Si(111):H with one H per top Si, etch step Cl(g) → Cl (on the site's own Si), with none of the surface's bonds parted (the first reaction of Cl• near the Si-Si back bond of (*Si)3SiCl), 1.15 nm² cell by r²SCAN+rVV10 (remark: this method missed its lab check on barriers; a barrierless path may exist; another bond may react more easily; its electronic state is in doubt; semilocal DFT tends to lower or remove radicals' barriers; the etchant has already bound at the start; the saddle covers only part of the step; the saddle may be that of another motion) → activation energy of the reverse reaction 0.17 eV
oxygen vacancy near the a-HfO2/a-Al2O3 interface, 5.0 Å into the amorphous Al2O3 from interface 1, total charge +1, reaction: H in the O vacancy → the vacancy + H on a nearby anion by r²SCAN (remark: one path at one site in one model; the end is hardly a minimum; the products have a lower arrangement; not checked against measurements) → reverse reaction barrier 0.04 eV, energy of reaction (final minus initial state) 2.88 eV
a regular O atom near the interface of amorphous Al2O3 on amorphous InGaZnO4, 1.4 Å into the amorphous Al2O3 from interface 2, total charge +1, reaction: among the atoms of O-H, a step that breaks In-O, In-O, In-O, Zn-O, O-Al, O-H, Al-O and Al-O and forms In-O, In-O, In-O, O-Al, O-Al and O-H by r²SCAN (remark: one path at one site in one model; a more direct path may be much lower; may include a change elsewhere in the stack; an end point may not be fully relaxed; the products have a lower arrangement; not checked against measurements) → reverse reaction barrier 1.06 eV
H/Ge(001)-(2×1), H-covered everywhere but the reaction site, reaction Si3H8(g) → Si2H5* + SiH3* (dissociative adsorption) at the two atoms of one dimer (bare Ge and bare Ge), 2.56 nm² cell by HSE06-D3(BJ)//r²SCAN+rVV10 (remark: r2SCAN+rVV10 missed its lab check on barriers; one fragment hasn't reached its own site; other bonds change too) → activation energy of the reverse reaction 0.25 eV
O-vacancy defect near the Hf0.5Zr0.5O2(100) (orthorhombic)/SiO2 (amorphous) interface, 1.8 Å into the amorphous SiO2 from interface 1, total charge 0, reaction: Si-Si + a free H atom → Si• + H-Si, or a bridge of H by r²SCAN+rVV10 (remark: one path at one site in one model; an end point may not be fully relaxed; may include a change elsewhere in the stack; more than one step, with one saddle converged; the path dips below its end; not checked against measurements) → reverse reaction barrier 0.45 eV
F-covered amorphous SiO2 (4.1 F atoms/nm²), etch step (*O)2SiF2 + F(g) → (*O)SiF3 + *O• (F• breaking the Si-O back bond, from the Si side), at a site where one Si atom starts bonded to F at 1.56, F at 1.58, O at 1.60, O at 1.61 Å, 1.45 nm² cell by HSE06-D3(BJ)//r²SCAN+rVV10 with a CCSD(T) cluster correction (remark: this method missed its lab check on barriers; one patch of a glass that a learned potential made; one site of one small amorphous model; semilocal DFT tends to lower or remove radicals' barriers; the saddle covers only a later part of the step; the saddle covers only part of the step; the surface is metastable, as it has a lower form) → activation energy of the reverse reaction 0.78 eV
Ga dangling bond (two As and one O neighbours) near the interface of Al2O3 on Ga-terminated GaAs(001), 0.8 Å into the GaAs from interface 1, the upper cation-terminated (001) face of GaAs against Al2O3, total charge +1, reaction: Ga-H → bare Ga + H in a nearby bond by r²SCAN (remark: one path at one site in one model; the bonds that change differ from those named; the products have a lower arrangement; not checked against measurements) → reverse reaction barrier 0.18 eV
C DB (C3≡C•, central C on a top-layer Si site) near the SiO2/4H-SiC interface (polar faces, model 4), 0.9 Å into the 4H-SiC from interface 1, the Si face, (0001), of 4H-SiC against SiO2, total charge +1, reaction: C-H + H on an anion → bare C + H2 by HISS (remark: one path at one site in one model; the same calculation in HSE06 missed its lab check) → reverse reaction barrier 1.05 eV
H-terminated Si(110) except at the reaction site, reaction Ge2H6(g) → GeH3* + GeH3* (dissociative adsorption) at two bonded surface atoms (bare Ge and bare Ge), 1.25 nm² cell by HSE06-D3(BJ)//r²SCAN+rVV10 (remark: r2SCAN+rVV10 missed its lab check on barriers; other bonds change too; the product isn't quite the equation's) → activation energy of the reverse reaction 0.91 eV
trivalent Si center back-bonded to two Si atoms and one O atom near the interface of Si(001)/SiO2/HfO2, 0.6 Å into the Si from interface 1, the upper (001) face of Si against SiO2, total charge 0, reaction: Si• + H2O → Si-OH + H by HSE (remark: one path at one site in one model; the released atom ends up bonded, not free; an end point may not be fully relaxed; the path dips below its end; not checked against measurements) → reverse reaction barrier 0.65 eV
2×2-reconstructed AlN(0001) surface with N adatoms and H coverage, reaction SiH4(g) + H* → SiH3* + H2(g) (exchange with a surface group; the molecule's H atom bonds to the surface group's H atom, and the rest of the molecule stays on the surface) at a surface N adatom, 1.00 nm² cell by ωB97M-V//r²SCAN+rVV10 (remark: not checked against measurements; the product isn't quite the equation's) → backward barrier from the adsorbed products 0.19 eV
an O vacancy near the interface of HfO2/SiO2 on Si0.75Ge0.25(001) strained to Si, 2.6 Å into the amorphous SiO2 from interface 1, the upper (001) face of Si0.75Ge0.25 against SiO2, total charge 0, reaction: among the atoms of Si-Si + H2, a step that breaks H-H and forms Hf-O, Si-H and Si-H by HSE (remark: one path at one site in one model; a more direct path may be much lower; not checked against measurements) → reverse reaction barrier 3.95 eV
oxygen vacancy near the a-HfO2/a-InGa3Zn2O8 interface, 6.3 Å into the amorphous InGa3Zn2O8 from interface 1, total charge +1, reaction: H in the O vacancy → the vacancy + H on a nearby anion by HSE (remark: one path at one site in one model; the products have a lower arrangement; not checked against measurements) → reverse reaction barrier 1.11 eV, energy of reaction (final minus initial state) 0.02 eV
a Ga dangling bond (backed by three N) near the interface of SiO2 on the polar faces of GaN, 0.7 Å into the GaN from interface 1, the Ga face, (0001), of GaN against SiO2, total charge 0, reaction: Ga• + H2 → Ga-H + H by r²SCAN+rVV10 (remark: one path at one site in one model; the released atom ends up bonded, not free; not checked against measurements) → reverse reaction barrier 0.62 eV
bare tetragonal SrTiO3(001), SrO-ended, etch step *OH + *OH → *O + H2O(g) (H2O forming from OH and a neighbouring OH; once the site has reacted with 2 HCl), 1.21 nm² cell by HSE06-D3(BJ)//r²SCAN+rVV10 (remark: not checked against measurements; a higher saddle may lie on the way; the initial surface may have a lower form; the product is barely a minimum; the saddle covers only a later part of the step; the saddle covers only part of the step) → backward barrier from the adsorbed product state 0.02 eV
hydroxylated anatase TiO2(001), with 4.7 terminal OH per nm², etch step *Ti + *OH + HF(g) + HF(g) → *Ti-F + HF(g) + H2O(g) (HF turning OH into H2O, with a second HF as the proton's relay), 1.28 nm² cell by rev-vdW-DF2//r²SCAN+rVV10 (remark: not checked against measurements; other bonds change too) → backward barrier from the adsorbed product state 0.25 eV, maximum energy climb along the path through desorption, from any state to a later one 0.83 eV
amorphous InGaZnO4 slab with an areal density of 6.9 OH per nm², etch step *In + *OH + HF(g) + H2O(g) → *In-F + H2O(g) + H2O(g) (HF turning OH into H2O, with H2O as the proton's relay, with its F going to In), 1.16 nm² cell by RPBE//r²SCAN+rVV10 (remark: not checked against measurements; a barrierless path may exist; a higher saddle may lie on the way; one patch of a glass that a learned potential made; the saddle covers only a later part of the step; the saddle covers only part of the step; the surface is metastable, as it has a lower form) → backward barrier from the adsorbed product state 0.20 eV
V_O defect in the interface region of a-SiO2 on a-InGaZnO4, interface model 2, 2.3 Å into the amorphous InGaZnO4 from interface 1, total charge +2, reaction: H in the O vacancy + H on a nearby anion → the vacancy + H2 by HSE (remark: one path at one site in one model; an end point may not be fully relaxed; may include a change elsewhere in the stack; no saddle lies above both ends; not checked against measurements) → reverse reaction barrier 0.00 eV
Si(001)-(2×1):H with one P atom immediately below the reaction site, which is itself not part of the H coverage, reaction Ge2H6(g) → GeH3* + GeH3* (dissociative adsorption) at the two atoms of one dimer (bare Si and bare Si), 2.36 nm² cell by HSE06-D3(BJ)//r²SCAN+rVV10 (remark: r2SCAN+rVV10 missed its lab check on barriers; a lower path may exist; its electronic state is in doubt) → activation energy of the reverse reaction 1.96 eV
Si dangling bond back-bonded to two N and one O near the Si4O5N2/Si(001) interface, 4.1 Å into the amorphous Si4O5N2 from interface 1, total charge 0, reaction: Si-F + H2O → Si-OH + HF by RPBE (remark: one path at one site in one model; an end point may not be fully relaxed; the path dips below its end; the products have a lower arrangement; not checked against measurements) → reverse reaction barrier 0.94 eV, energy of reaction (final minus initial state) 0.73 eV
unsaturated bond on a Si atom bonded to three O atoms, close to the interface of SiO2 on Si0.75Ge0.25(110) strained to match Si, 4.3 Å into the amorphous SiO2 from interface 2, total charge 0, reaction: Si• + NH3 → Si-NH2 + H by r²SCAN+rVV10 (remark: one path at one site in one model; the bonds that change differ from those named; an end point may not be fully relaxed; the products have a lower arrangement; not checked against measurements) → reverse reaction barrier 0.26 eV
YF3(010), ligand transfer F* + SiCl2(CH3)2 → Cl* + SiFCl(CH3)2, which hands Cl to a top Y atom (originally bonded to 8 F), 1.66 nm² cell by ωB97M-V//r²SCAN+rVV10 (remark: r2SCAN+rVV10 missed its lab check on barriers; a higher saddle may lie on the way; the saddle covers only a later part of the step; the saddle covers only part of the step) → backward barrier from the adsorbed product state 1.10 eV
oxygen vacancy near the a-Al2O3/a-InGaZn4O7 interface, 2.1 Å into the amorphous Al2O3 from interface 2, total charge +2, reaction: H in the O vacancy + H on a nearby anion → the vacancy + H2 by HISS (remark: one path at one site in one model; the products have a lower arrangement; not checked against measurements) → reverse reaction barrier 0.35 eV, energy of reaction (final minus initial state) 1.02 eV
β-Si3N4(0001) surface with 6.0 NH2 and 6.0 NH groups per nm², etch step (*N)2Si(OH)2 + H2O(g) → (*N)Si(OH)3 + *NH (H2O breaking the Si-N back bond; once the site has reacted with 1 H2O; the site also has a dative bond to *NH2), 1.50 nm² cell by HSE06-D3(BJ)//r²SCAN+rVV10 (remark: r2SCAN+rVV10 missed its lab check on barriers; a higher saddle may lie on the way; a lower path may exist; other bonds change too) → activation energy of the reverse reaction 1.91 eV